Calculated properties

compound, symmetry, method, result
Zn4OTe3, P-43m, Boltzmann equation in the hybrid HSE06, "κ_C/(κ_P + κ_C) at 300 K (phonon BTE, HSE06) 4.92 %; max/min LTC anisotropy at 300 K (DFT-HSE06 + BTE) 1.00; smallest principal value of the HSE06 BTE lattice thermal conductivity tensor at 300 K 3.03 W/(m K); mean relative phonon linewidth at 300 K (BTE, HSE06) 2.66 %; mean phonon thermal conductivity at 300 K from Boltzmann transport with the HSE06 hybrid functional 3.03 W/(m K); directionally averaged HSE06 κ_L at 300 K with 20 nm grains 1.38 W/(m K)"
Na2Lu2B2TeO10, P2_1/c, Boltzmann equation in the hybrid HSE06, "κ_C/(κ_P + κ_C) at 300 K (phonon BTE, HSE06) 11.05 %; max/min LTC anisotropy at 300 K (DFT-HSE06 + BTE) 1.63; smallest principal value of the HSE06 BTE lattice thermal conductivity tensor at 300 K 2.59 W/(m K); mean relative phonon linewidth at 300 K (BTE, HSE06) 2.52 %; HSE06 lattice thermal conductivity κ_lat at 300 K, averaged over x, y and z 3.19 W/(m K)"
BaAs2, Pc, Boltzmann equation in the hybrid HSE06, "κ_C/(κ_P + κ_C) at 300 K (phonon BTE, HSE06) 49.00 %; max/min LTC anisotropy at 300 K (DFT-HSE06 + BTE) 1.39; smallest principal value of the HSE06 BTE lattice thermal conductivity tensor at 300 K 0.31 W/(m K); mean relative phonon linewidth at 300 K (BTE, HSE06) 6.00 %; HSE06 lattice thermal conductivity κ_lat at 300 K, averaged over x, y and z 0.40 W/(m K)"
Al2Si2O7, C2/c, Boltzmann equation in the hybrid HSE06, "κ_C/(κ_P + κ_C) at 300 K (phonon BTE, HSE06) 2.55 %; max/min LTC anisotropy at 300 K (DFT-HSE06 + BTE) 1.15; smallest principal value of the HSE06 BTE lattice thermal conductivity tensor at 300 K 20.47 W/(m K); mean relative phonon linewidth at 300 K (HSE06) 0.8 %; mean phonon thermal conductivity at 300 K from Boltzmann transport with the HSE06 hybrid functional 21.69 W/(m K)"